First-principles data

RbK3Ga4H4 (space group Pm, #6) / DFT-LDA / theoretical band gap: 0.00 eV
Rb2NbBr2I4 (space group C2/m) / vdW-DF3-opt2 / density of states within about 0.4 eV of the Fermi level: 0.778 states/eV per atom
KAs2 (space group C2/m), (010) surface, 10.9 Å film / vdW-DF-cx (remark: doubtful: it includes the strain energy of another functional's geometry) / surface energy: 0.50 J/m²
BeZnS2 (space group Pmn2_1, #31) / DFT (PBEsol) / static permittivity: 8.3